Calculated properties

LDA run on NiSi, (001) film, about 11 Å thick, with Ge for the outermost Si finished: mean density of states in a window of roughly ±0.2 eV centred on EF = 0.388 states/eV per atom
HSE06 run on ordered K0.5Na1.5TeO3 [P-3] (remark: doubtful: it includes the strain energy of another functional's geometry) finished: ΔE_mix vs. P-3 K2TeO3 and P-3 Na2TeO3 = 23.62 meV atom⁻¹
PBEsol run on HfTiN [Cmmm], V_N^{0} center (next to 2 Hf and 4 Ti), 24-atom supercell finished: mean density of states in a window of roughly ±0.4 eV centred on EF = 0.575 states/eV per atom
LDA run on Y2Al3As2 [C2/m] (remark: doubtful: it includes the strain energy of another functional's geometry) finished: enthalpy of formation = -0.73 eV per atom